Task: estimate the HSE06 (partly with r²SCAN force constants) + T-matrix and Boltzmann transport result for Mg on C's site in 4H-SiC in P63mc (4H polytype, quasi-cubic (k) C site, charge +4, Mg relaxed off the site, like an interstitial beside a vacancy, no free-carrier scattering, 1e20 defects/cm³, averaged over directions) (remark: the same calculation in r2SCAN missed its lab check on dopants that give free carriers; the defect's scattering is probably a little low; from a small supercell, whose images affect the defect strongly; rough, as an atom is too loosely held to be harmonic).
Answer: LTC at 300 K with a 20 nm boundary MFP 21.9 W m-1 K-1, LTC at 300 K with a 100 nm boundary MFP 42.7 W m-1 K-1 and LTC at 300 K with a 1000 nm boundary MFP 73.6 W m-1 K-1